- parallel bilayer of BN with its upper layer shifted 5/12 of the cell's long diagonal from Ab Ab stacking, under a vertical pressure of 8 GPa, sites lettered from the bottom, anions in capitals, Ab Bc is at 1/3: r2SCAN+rVV10 (remark: not checked against measurements) energy (enthalpy) relative to Ab Bc stacking 7.44 meV per unit cell, interlayer spacing d (between the facing atomic planes) 2.934 Å, out-of-plane potential difference (top minus bottom, in vacuum) 201.9 mV